Simulation summary

| compound | theory | remark | d(B_ads–Ir_surf), shortest [Å] | d(H_ads–Ir_surf), shortest [Å] | d(B–H) in the adsorbate [Å] |
|---|---|---|---|---|---|
| BH2 adsorbed on the Ir(211) surface | rev-vdW-DF2 | some starts fell apart, so it may be short-lived | 2.05 | 1.79 | 1.37 |